Within HSE06, Sn<sub>2</sub>LiNaBr<sub>6</sub> (R3, #146) (same cell size and shape as NaLiSn<sub>2</sub>Cl<sub>6</sub>) is found to have a calculated direct band gap of 3.242 eV.